Na$_5$CoO$_2$S (P4/mmm)
functional: r²SCAN and HSE06
static ε$_r$: 10

half-Heusler HoNiBi
functional: r2SCAN meta-GGA
static ε$_r$: 23

Zn(IO$_3$)(OH) (Cc)
functional: r²SCAN and r²SCAN+rVV10
static ε$_r$: 8

MgPt(BO3)2 (R-3)
functional: r2SCAN meta-GGA
static ε$_r$: 8

TiGeO$_4$ (Cmmm)
functional: r2SCAN meta-GGA
static ε$_r$: 56

MnP4O11 (P21/c)
functional: r²SCAN+U and HSE06
static ε$_r$: 5

Gd$_3$(BO$_3$)$_2$F$_3$ (C2/c)
functional: r²SCAN and HSE06
static ε$_r$: 13

AgCdAlTe$_3$ (Cm)
functional: r²SCAN and r²SCAN+rVV10
static ε$_r$: 10

beta-strontium hafnium sulfide
functional: r2SCAN meta-GGA
static ε$_r$: 38

CoMnCr$_2$O$_6$ (R3)
functional: r²SCAN+U and HSE06
static ε$_r$: 12

Nd$_4$N$_2$Se$_3$ (C2/c)
functional: r2SCAN meta-GGA
static ε$_r$: 19

Sr$_6$Y$_2$Al$_4$O$_{15}$ (C2)
functional: r2SCAN meta-GGA
static ε$_r$: 17

BaCr(PO$_4$)$_2$ (P$\bar{3}$)
functional: r²SCAN+U and HSE06
static ε$_r$: 13

tricalcium diborate (Pnnm)
functional: r2SCAN meta-GGA
static ε$_r$: 8

CoAuF$_6$ (P$\bar{1}$)
functional: r²SCAN+U+rVV10 and HSE06
static ε$_r$: 6

EuIBr (Pnma)
functional: r²SCAN+rVV10 and HSE06
static ε$_r$: 10

C$_4$H$_6$BCrF$_5$N$_2$ (C2/c)
functional: r²SCAN+rVV10 and HSE06
static ε$_r$: 4

K3Au3Sb2 (R-3m)
functional: r²SCAN and r²SCAN+rVV10
static ε$_r$: 15

trigonal Bi2CeLi3 (P-3m1)
functional: r²SCAN and HSE06
static ε$_r$: 26

La$_3$Cu$_3$Bi$_4$ (I$\bar{4}$3d)
functional: r²SCAN and r²SCAN+rVV10
static ε$_r$: 30

MgBe$_2$S$_3$ (Cc)
functional: r2SCAN meta-GGA
static ε$_r$: 7

Ni$_2$GaSbO$_6$ (R3)
functional: r²SCAN+U and HSE06
static ε$_r$: 11

YCuO3 (Pbcm)
functional: r2SCAN meta-GGA
static ε$_r$: 14

MgSiAsP (Cc)
functional: r2SCAN meta-GGA
static ε$_r$: 10